Calculated properties

rutile stannic oxide, O self-interstitial, charge +1, spin 1/2, about C1 symmetry, nucleus: Sn with 6 O at 2.06 to 2.07 Å, 4.27 Å from the atom with the most spin / DFT-HSE06 (remark: the isotropic part lacks core polarization) / smallest-magnitude principal value of the ¹¹⁹Sn hyperfine tensor: 5.94 MHz / A(¹¹⁹Sn) principal value (middle in magnitude): 6.87 MHz / tin-119 hyperfine tensor eigenvalue with the largest absolute value: 6.90 MHz
silicon (Si), defect pair of F in an interstitial position and a substitutional Sn impurity, charge 0, spin 1/2, about Cs symmetry, nucleus: Sn with 1 F at 2.20 Å and 3 Si at 2.51 Å, part of the defect and with the most spin / DFT-HSE06 (remark: this charge is never the stable one; probably depends on the cell's size; the isotropic part lacks core polarization) / smallest-magnitude principal value of the ¹¹⁹Sn hyperfine tensor: -817 MHz / A(¹¹⁹Sn) principal value (middle in magnitude): -818 MHz / tin-119 hyperfine tensor eigenvalue with the largest absolute value: -1290 MHz
monoclinic IGZO (InGaZnO$_{4}$) (space group P2/m), defect pair of a vacancy on the Zn sublattice and a Sn substitutional on In, Ga and Zn ordered in rows, charge 0, spin 1/2, on the In site with 6 O at a mean 2.19 Å, about C1 symmetry, nucleus: Sn with 6 O at 2.02 to 2.15 Å, part of the defect, 4.66 Å from the atom with the most spin / DFT-HSE06 (remark: this charge is never the stable one; the isotropic part lacks core polarization) / smallest-magnitude principal value of the ¹¹⁹Sn hyperfine tensor: 14.8 MHz / A(¹¹⁹Sn) principal value (middle in magnitude): 16.4 MHz / tin-119 hyperfine tensor eigenvalue with the largest absolute value: 16.5 MHz
quartz (silicon dioxide) (space group P3$_{2}$21), defect pair of a Sn substitutional on Si and a C substitutional on O, charge +1, spin 1/2, about C1 symmetry, nucleus: Sn with 2 O at 1.97 to 2.30 Å, part of the defect, 3.03 Å from the atom with the most spin / DFT-HSE06 (remark: this charge is never the stable one; the isotropic part lacks core polarization) / smallest-magnitude principal value of the ¹¹⁹Sn hyperfine tensor: -40.2 MHz / A(¹¹⁹Sn) principal value (middle in magnitude): -48.0 MHz / tin-119 hyperfine tensor eigenvalue with the largest absolute value: -158 MHz